Calculated properties

[MACE-MPA-0 (machine-learned potential)] TiRh2Al [Fm-3m]: bulk modulus = 194 GPa
[PET-OMAD-S (machine-learned potential)] orthorhombic Ga₅Sb₂AsTe₃ [No. 25]: bulk modulus = 36 GPa
[r2SCAN] Ba2SrCl6 [P-62m]: bulk modulus = 39 GPa
[MACE-MPA-0 (machine-learned potential)] orthorhombic RuMnNb₄ [No. 51]: bulk modulus = 216 GPa